At the DFT-r2SCAN level, an ordered alloy with Ta substituting for 1 of 16 Mo atoms in Mo (molybdenum) [No. 229] (charge-neutral Mo15Ta cell with Pm-3m symmetry, uniaxial tensile loading along [100], all other stress components relaxed to zero) shows an interatomic distance for the most elongated Mo–Mo neighbor pair under 0% tensile strain of 3.178 Å, an interatomic distance for the most elongated Mo–Mo neighbor pair under 1% tensile strain of 3.211 Å, an interatomic distance for the most elongated Mo–Mo neighbor pair under 2.5% tensile strain of 3.261 Å, an interatomic distance for the most elongated Mo–Mo neighbor pair under 5% tensile strain of 3.346 Å, an interatomic distance for the most elongated Mo–Mo neighbor pair under 7.5% tensile strain of 3.430 Å and an interatomic distance for the most elongated Mo–Mo neighbor pair under 10% tensile strain of 3.515 Å.